gas-phase reaction ZnMe(StBu) → ZnMe(SH) + Me2C=CH2 by ωB97M(2)//PBE0-D3(BJ) (remark: not checked against measurements) → reaction enthalpy at 298 K 68.6 kJ mol⁻¹